Calculated properties

When ordered Sc0.6Ga0.4N in I-4m2 is calculated with DFT (PBEsol), the mean electron mass is 0.82 electron masses. When zinc-blende gallium nitride in F-43m (uniaxially strained by -1.6% along [110]) is calculated with Tersoff (force field), the energy relative to the unstrained cell is 2.344 meV/atom and the uniaxial stress, positive in tension is -4.100 GPa. When ordered Cd0.375Hg0.625S0.5Se0.5 in P3m1 is calculated with MACE-MPA-0 (machine-learned potential), the volume is 28.8 Å³ per atom. We ran PET-OMat-S (machine-learned potential) on Cd3Sn2Se3TeS in Cm and found that its lowest optical phonon at the zone centre (negative if imaginary) is 22.03 cm⁻¹. When C10H6S2 in P-1 (at 4 gigapascals) is calculated with r2SCAN+D3(BJ), the lowest optical phonon at the zone centre (negative if imaginary) is 59.18 cm⁻¹. We ran DFT (r2SCAN) on Ag3In2 in P-3m1 and found that its bulk modulus is 75 GPa. We ran MACE-MPA-0 (machine-learned potential) on CrPd9Au2 in I4/mmm (I4/mmm order with 67% unlike pairs) and found that its energy of formation is -0.05 eV per atom. We ran DFT (r2SCAN) on ScNbMn2 in P4/mmm and found that its density of states within about 0.2 eV of the Fermi level is 1.123 states/eV per atom, its spin polarisation near the Fermi level is -50.87 % and its largest spin moment on one atom is 2.951 μB. When CdIn2SnAs3P in Cc is calculated with PET-OMAD-S (machine-learned potential), the volume is 27.4 Å³ per atom. When Y2Ni4AlGe3 in P-4m2 is calculated with HISS, the computed band gap is 0.00 eV. We ran DFT (LDA) on In2B2Sb3As in P3m1 and found that its density of states within about 0.2 eV of the Fermi level is 0.192 states/eV per atom. We ran hybrid DFT (HSE06) on ZrSi3O8 in Cmmm and found that its computed band gap is 4.79 eV. We ran DFT (PBEsol) on AuMnS2 in C2/c (in the AuCoS2 lattice) and found that its mean distance to the nearest neighbour is 2.264 Å and its mean distance from the Mn site to its 6 nearest neighbours is 2.269 Å. We ran DFT (LDA) on stibnite-type bismuth sulfide and found that its computed band gap is 1.25 eV. Experiment gives it a band gap of 1.3 eV (orthorhombic). When C7H5P in Pc is calculated with HSE06+D3, the computed smallest direct gap is 4.145 eV. When ordered In0.125Ga0.875Se0.625S0.375 in P3m1 (at 4.5 gigapascals) is calculated with MGGAC, the computed band gap is 1.51 eV. We ran hybrid DFT (HSE06) on Ag2ScAlS2Te2 in C2 (in the Ag2AlGaS2Te2 lattice) and found that its mean distance to the nearest neighbour is 2.433 Å and its mean distance from the Sc site to its 4 nearest neighbours is 2.586 Å. We ran DFT (r2SCAN) on Zr4GaB in P4/mcc (at 5 gigapascals) and found that its density of states within about 0.4 eV of the Fermi level is 0.935 states/eV per atom. When In2Ga3P5 in Imm2 (+1.6% biaxial strain in the (100) plane) is calculated with hybrid DFT (HSE06), the volume is 22.9 Å³ per atom. When ordered Zr0.5Ti0.5O2 in I-4m2 is calculated with MACE-MPA-0 (machine-learned potential), the volume is 13.4 Å³ per atom. When SnC2N2Se2 in P-1 is calculated with hybrid DFT (HSE06), the computed band gap is 2.88 eV. We ran MACE-MPA-0 (machine-learned potential) on Mg2Cd2S3Se in Cmm2 (remark: without LO-TO splitting) and found that its top optical phonon is 303 cm⁻¹. We ran r2SCAN+rVV10 on GeSbTe3 in P21/m (+2.25% shear strain between [010] and [100]) and found that its energy relative to the unstrained cell is 0.964 meV/atom and its shear stress is 0.320 GPa. When Pt4Co4Ge in I4/mmm is calculated with DFT (LDA), the elastic constant C13 is 209.3 GPa, the elastic constant C33 is 346.0 GPa, the elastic constant C44 is 144.7 GPa, the largest spin moment on one atom is 1.546 μB, the magnetocrystalline anisotropy (positive for an easy axis) is 0.317 meV/atom and the magnetocrystalline anisotropy per volume (positive for an easy axis) is 4.026 MJ/m³.